DFT results

compound, space group, case, theory, remark, result
MgAl2O4, I41/amd, "Se substituting for Al, 1 in 8", r2SCAN meta-GGA, -, net spin moment of the cell 0.998 μB; largest spin moment on one atom 0.423 μB
Fe₃Co₅, R-3m, "Ru_Co (next to 8 Co), sublattice concentration 1/20", BEEF-vdW, doubtful: it includes the strain energy of another functional's geometry, substitution energy 0.50 eV
Pt₃PdSe₈, R-3m, "2D form, 1-layer", optB86b-vdW, doubtful: it includes the strain energy of another functional's geometry, formation energy -0.23 eV per atom
HfTi₂AlN, Cmcm, "Bᵢ[0], pure-element reservoirs, 30-atom supercell", optB86b-vdW, doubtful: it includes the strain energy of another functional's geometry, formation energy 0.68 eV
Cu₆ZnGa, P-6m2, "Pd_Cu (site 1 of 2), sublattice concentration 1/18", r2SCAN+SOC, -, substitution energy -0.68 eV
CaNb₂Ir₂, I4/mmm, "V_Ir[0], calculated in a cell of 25 atoms", r2SCAN meta-GGA, -, density of states within about 0.4 eV of the Fermi level 0.572 states/eV per atom
keithconnite (Pd₂₀Te₇), -, "Cu_Pd (site 3 of 4), sublattice concentration 1/20", BEEF-vdW, doubtful: it includes the strain energy of another functional's geometry, substitution energy 0.48 eV
GaAl2AsSb2, I-4m2, -, GGA-PBEsol, -, elastic constant C13 43.29 GPa; elastic constant C33 85.82 GPa; elastic constant C44 41.25 GPa; Poisson's ratio (Hill average) 0.264; Vickers hardness (empirical estimate) 4.928 GPa; longitudinal speed of sound in a polycrystal 4.719 km/s
ScPd₅S, P4/mmm, -, rev-vdW-DF2, -, density of states within about 0.4 eV of the Fermi level 0.430 states/eV per atom
SrRhAl4Si2, P4/mmm, -, optB88-vdW, -, density of states within about 0.4 eV of the Fermi level 0.242 states/eV per atom
Ag₂Cu₃Al₂, C2/m, -, GGA-PBEsol, -, density of states within about 0.2 eV of the Fermi level 0.261 states/eV per atom
ordered Si₀.₆₂₅Ge₀.₃₇₅N₂, P-1, -, HSE06 hybrid DFT, -, mean distance from Ge to its 6 nearest neighbours 1.973 Å
L12 PtNi₃, -, "Ca_Pt, sublattice concentration 1/8", r2SCAN meta-GGA, doubtful: it includes the strain energy of another functional's geometry, substitution energy 1.66 eV
Pd8Ga2Ge, Immm, -, HSE06 hybrid DFT, -, calculated band gap 0.00 eV
CrIr, P-6m2, "(11-20) surface plane, 9.3 Å thin film", PET-OMat-S (machine-learned potential), -, surface energy 2.86 J/m²
D03 Cu₃Al, -, "Ge_Al, sublattice concentration 1/8", r2SCAN meta-GGA, -, lattice constant a 5.789 Å; mean distance from the doped site to its 8 nearest neighbours 2.494 Å; change in volume per atom 0.378 %